Calculated properties

Q: What does PBE+D3(BJ) give for Sb4Se3Te3 (P-1)?
A: The cell parameter a is 4.154 Å, the unit-cell edge length b is 7.185 Å and the length of lattice vector c is 9.929 Å.